Computed values

Al (Fm-3m) / revTPSS / density of states within about 0.4 eV of the Fermi level 0.400 states/eV per atom
HfTaNb4N6 (Amm2), neutral Nb vacancy (site 1 of 4), 24-atom cell / r2SCAN / density of states within about 0.4 eV of the Fermi level 0.263 states/eV per atom
Sb2 Ti1 (I4/mcm) / r2SCAN (remark: doubtful: the average over energy may be far from the value at the Fermi level itself, and can even change the other way) / density of states within about 0.4 eV of the Fermi level 0.379 states/eV per atom
Bi2Se (P-3m1), Cl substituting for Se (6-fold site), 1 in 12 / LDA / density of states within about 0.4 eV of the Fermi level 0.502 states/eV per atom